When CaYFeNbO₆ in No. 4 is calculated with HSE06, the calculated band gap is 2.49 eV.
We ran r2SCAN on KWO₃ in No. 221 and found that its mean surface energy of the equilibrium shape is 1.19 J/m², its flatness of the equilibrium shape is 1, its elongation of the equilibrium shape is 1, its sphericity of the equilibrium shape is 0.96 and its formation energy of a 5 nm particle is -2.220 eV per atom.
When NaHg₂AlO₄ in No. 132 is calculated with r2SCAN, the energy of formation is -1.47 eV per atom.
We ran r2SCAN+rVV10 on an InSn₂Te₂Br(101̄) slab in No. 11 and found that its surface energy is 0.32 J/m².
We ran r2SCAN+U on GdNiO₂ in No. 12 and found that its largest atomic moment is 6.85 μB, its magnetisation is 0.00 T and its lead of parallel spins over the best other order is -7 meV per magnetic atom.
When BiAsS3 in Pnma is calculated with r2SCAN+rVV10, the energy of formation is -0.27 eV per atom.
When MgHfZr₄N₆ in No. 164 is calculated with r2SCAN, the bulk modulus is 235 GPa.
When a N_O center in α-SrSiO₃ in No. 15 is calculated with the study of a defect (r2SCAN, against HSE06's band edges), the defect's formation energy in mid-gap, under the growth that favours it is 1.43 eV.
We ran r2SCAN on CoPt₆ in No. 164 and found that its mean surface energy of the equilibrium shape is 1.47 J/m², its share of the equilibrium shape on its main form of face is 39 %, its flatness of the equilibrium shape is 1.68, its elongation of the equilibrium shape is 1, its sphericity of the equilibrium shape is 0.86 and its formation energy of a 5 nm particle is 0.153 eV per atom.
We ran r2SCAN+rVV10 on SrSc₂Hf₄S₁₂ in No. 162 and found that its density is 4.69 g/cm³, its energy above competing phases is 16 meV/atom and its cohesive energy is 5.88 eV/atom.
When PbTiI₆ in No. 2 is calculated with r2SCAN+rVV10, the bulk modulus is 18 GPa.
When Tl3In3WO12 in R3 is calculated with r2SCAN, the density is 9.02 g/cm³, the energy above competing phases is 7 meV/atom and the cohesive energy is 4.42 eV/atom.
When a HfSn₂O₆(100) slab in No. 65 is calculated with r2SCAN, the ionization potential is 7.60 eV.
We ran r2SCAN on Ge₉Te₄S₁₆ in No. 82 and found that its calculated least direct gap is 1.65 eV.
We ran HSE06 on NaAl₇ON₇H in No. 12 and found that its calculated band gap is 4.78 eV.
When the (10-14) surface of MgMnO2 in R-3m is calculated with r2SCAN+U, the surface energy is 0.91 J/m².
When Li2Sr3GeSe2 in P-3m1 is calculated with r2SCAN, the shear modulus is 24 GPa and the Young's modulus is 60 GPa.
We ran r2SCAN on LiTa5Os4 in C2/m and found that its density is 17.59 g/cm³, its energy above competing phases is 114 meV/atom, its cohesive energy is 7.65 eV/atom and its states at Fermi level is 0.45 per eV per atom.
We ran r2SCAN on the (201) surface of Hf5ZrN5 in C2/m and found that its surface energy is 2.04 J/m².
When Rb₄Nb₄SbO₆(B₂O₅)₃(BO₃) in No. 1 is calculated with r2SCAN, the density is 3.78 g/cm³, the energy above competing phases is 17 meV/atom and the cohesive energy is 6.18 eV/atom.
We ran HSE06 on Mg3V2O8 in Cmce and found that its calculated least direct gap is 5.11 eV, its density is 3.51 g/cm³ and its energy above competing phases is -21 meV/atom. Experimentally, it has an optical gap of 3.85 eV (fundamental absorption boundary, optical absorption) and a density of 3.473 g/cm³ (orthorhombic, calculated from X-ray cell).
We ran r2SCAN on monazite-type BiPO₄ in No. 14 and found that its density is 6.79 g/cm³, its energy above competing phases is -88 meV/atom and its cohesive energy is 4.93 eV/atom. In the lab, BiPO4 (P21/m) shows a density of 6.323 g/cm³.
When a RhCuAl₂(112) slab in No. 67 is calculated with r2SCAN+rVV10, the surface energy is 2.17 J/m².
When Be₅Sb₂Te₄ in No. 141 is calculated with r2SCAN, the volume is 23.6 Å³ per atom.